AgAuAl<sub>2</sub>O<sub>4</sub> (C2) by MACE-MPA-0+D3(BJ) (machine-learned potential) → volume 16.4 Å³/atom
RbBrI6 (R-3m), on the lattice of KBrI6 by DD-RSH-CAM → theoretical band gap 2.29 eV
Sr3MnO (Pm-3m) by vdW-DF2 → net moment 0.79 μB/atom
SrYF5 (C2/c) by HSE → energy of formation -4.25 eV/atom
TiPt<sub>9</sub>Cu<sub>2</sub> (I4/mmm), I4/mmm ordered phase, 67% dissimilar pairs by EAM (force field) → volume 14.4 Å³/atom
Li<sub>2</sub>TiCl<sub>6</sub> (P-31m) by r²SCAN+D3(BJ) → volume 20.8 Å³/atom
Ti2TlN (R3m) by r²SCAN → volume 14.8 Å³/atom
FeIr<sub>2</sub>Co (Pmmn) by PBEsol+SOC → net moment 0.60 μB/atom